Simulation summary

crystal  case  theory  remark  G_rel of the reactant complex (RC) at 25 °C, with the infinitely separated reactants set to zero [kJ/mol]  Gibbs free energy of the first transition state (Si-O bond formation and H transfer) relative to the separated reactants at 25 °C [kJ/mol]  ΔG(INT1, adduct) at 25 °C relative to separated reactants [kJ/mol]  ΔG_TS2 relative to the free reactants (Si-Ge breaking, T = 25 °C) [kJ/mol]  ΔG of the second intermediate vs. separated reactants (bond broken, new group bound to the center, 25 °C) [kJ/mol]  product-complex free energy at 25 °C, referenced to the free reactants [kJ/mol]
water-induced Si–Ge bond scission in aqueous SiF₃-Ge(SiH₃)₃ (a molecular model of SiGe)  associative route in pure H₂O, 3 explicit waters in addition to the reactants  ωB97M-V/SMD//B3LYP-D4  this method missed its lab check  19.4  52.0  9.1  54.5  41.1  -60.5